DFT results

At the r2SCAN meta-GGA level, an extra Co atom in amorphous SiO2 of low density (mean over cells' lowest sites) (remark: not checked against measurements; the glass is a bond-switching model) shows a charge-state transition level (2+/+) referenced to the VBM of 1.61 eV, a charge-state transition level (+/0) referenced to the VBM of 4.00 eV and a charge-state transition level (0/−) referenced to the VBM of 5.03 eV. According to r2SCAN meta-GGA, a phosphorus dopant on a silicon site (PSi) in sinoite (Si2N2O) (total magnetic moment 0 μB for q = +1 and 1 μB for q = 0) (remark: one charge is never the lowest (negative U); this method missed its lab check) has a charge-state transition level (+/0) referenced to the VBM of 4.61 eV and a charge-state transition level (+/0) under the CBM of 1.02 eV. According to DD-RSH-CAM + a hydrogenic model with r2SCAN's band mass, an interstitial silver atom (Ag_i) in paraguanajuatite (Bi2Se3) (remark: a lower state may be missing; spin-orbit coupling matters here, and is left out; less sure for a partly filled d or f shell; this method missed its lab check) has a charge-state transition level (+/0) referenced to the VBM of 0.75 eV and a charge-state transition level (+/0) under the CBM of 0.00 eV. According to r2SCAN meta-GGA, a defect pair of interstitial oxygen and a hafnium dopant on a silicon site (O_i–Hf_Si) in α-quartz SiO2 (P3_221) (ground-state structure at each charge state q) (remark: not checked against measurements) has a charge-state transition level (0/−) referenced to the VBM of 2.53 eV, a pressure coefficient of ε(0/-1) − E_V of 20 meV/GPa and a pressure coefficient of the (0/-1) transition level relative to the conduction band, as depth below the CBM of 73 meV/GPa. At the HSE06 hybrid DFT level, a defect pair of a fluorine dopant on an oxygen site and an aluminum dopant on a silicon site (FO–AlSi) in zircon (ZrSiO4) (ground-state structure at each charge state q) (remark: not checked against measurements) shows a charge-state transition level (+/0) referenced to the VBM of 0.21 eV, a pressure coefficient of ε(+1/0) − E_V of -5 meV/GPa and a pressure coefficient of the (+1/0) transition level relative to the conduction band, as depth below the CBM of 33 meV/GPa. According to r2SCAN with HSE06 band edges, P on O's site in α-TeO2 (P41212) (remark: the host's gap may be too narrow; the carriers probably lie mostly on the host's atoms; this method missed its lab check) has a charge-state transition level (3+/+) referenced to the VBM of 2.01 eV and a charge-state transition level (3+/+) under the CBM of 2.15 eV. According to HISS, a titanium dopant on a zirconium site (TiZr) in monoclinic ZrO2 (total magnetic moment 1 μB for q = +1 and 0 μB for q = 0) (remark: the same atoms are lower as another defect; the host itself traps this carrier about as well; this method missed its lab check) has a charge-state transition level (+/0) referenced to the VBM of 0.95 eV and a charge-state transition level (+/0) under the CBM of 5.18 eV. According to r2SCAN with HSE06 band edges, Pd on Si's site in Si2CN4 (Aea2) (remark: less sure for a partly filled d or f shell; a charge may not be stable; an unsure finite-size correction; the carriers may be the host's own; the host's gap may be too narrow) has a charge-state transition level (3−/4−) referenced to the VBM of 5.77 eV and a charge-state transition level (3−/4−) under the CBM of 0.00 eV.